When Ni₃In₂Se₂ (space group R3̄m) (under biaxial strain of -1% in the (0001) plane) is calculated with r²SCAN, the average DOS within approximately ±0.2 eV of the Fermi level is 0.510 states/eV per atom, the energy relative to the unstrained structure is 1.651 meV atom⁻¹ and the direction-averaged in-plane stress σip (positive for tension) is -1.462 GPa. We ran MS-B86bl on La₂Ni₃MnSi₄ (space group P4̄m2) (in the unit cell of La₂Ni₃MnGe₄) and found that its average DOS within approximately ±0.2 eV of the Fermi level is 0.570 states/eV per atom and its highest spin moment of any atom is 3.598 μ_B. When ZrRh6Al (space group P4/mmm) (+2% biaxial strain in the (001) plane) is calculated with r²SCAN, the average DOS within approximately ±0.2 eV of the Fermi level is 0.751 states/eV per atom and the direction-averaged in-plane stress σip (positive for tension) is 5.267 GPa. We ran WC on TiNi₂Si₃ (space group R3m) (at 1.5 gigapascals) and found that its average DOS within approximately ±0.2 eV of the Fermi level is 0.270 states/eV per atom. We ran r²SCAN on TaNbInC (space group P3̄m1) and found that its average DOS within approximately ±0.2 eV of the Fermi level is 0.409 states/eV per atom, its Voigt–Reuss–Hill shear modulus is 106.4 GPa, its Young's modulus E in the Hill approximation is 265.7 GPa, its elastic tensor component C11 is 309.2 GPa, its elastic tensor component C12 is 82.55 GPa and its elastic tensor component C13 is 126.3 GPa. We ran GGA-PBEsol on Tl₄Se₅Te (space group I4/m) (at 1 gigapascals) and found that its average DOS within approximately ±0.2 eV of the Fermi level is 0.530 states/eV per atom. We ran r²SCAN on Ti₂TaW₆ (space group C2/m) and found that its average DOS within approximately ±0.2 eV of the Fermi level is 0.814 states/eV per atom. When a two-dimensional structure of Ge₂S₃Te (under an in-plane biaxial strain of -1.6%) is calculated with r2SCAN+rVV10, the average DOS within approximately ±0.2 eV of the Fermi level is 0.223 states/eV per atom. When Zr₃NiO (space group Cmcm) (+1% strain along [100], no Poisson relaxation) is calculated with GGA-PBEsol, the average DOS within approximately ±0.2 eV of the Fermi level is 0.683 states/eV per atom, the energy relative to the unstrained structure is 1.322 meV atom⁻¹ and the axial stress under uniaxial loading (tensile positive) is 2.818 GPa. We ran r²SCAN on Ta₅Rh (space group Cmmm) (uniaxial strain ∥ [100]: +1%) and found that its average DOS within approximately ±0.2 eV of the Fermi level is 0.688 states/eV per atom, its energy relative to the unstrained structure is 0.793 meV atom⁻¹ and its axial stress under uniaxial loading (tensile positive) is 1.592 GPa. We ran GGA-PBEsol on Nb₃MoAs₆ (space group Cm) (at 9 gigapascals) and found that its average DOS within approximately ±0.2 eV of the Fermi level is 0.312 states/eV per atom. We ran GGA-PBEsol on Cr₂Pd₃Ir₃ (space group Fmmm) and found that its average DOS within approximately ±0.2 eV of the Fermi level is 1.086 states/eV per atom, its spin polarization around the Fermi energy is 43.22 %, its Voigt–Reuss–Hill shear modulus is 147.4 GPa, its Young's modulus E in the Hill approximation is 374.0 GPa, its highest spin moment of any atom is 2.144 μ_B and its VRH Poisson's ratio is 0.269.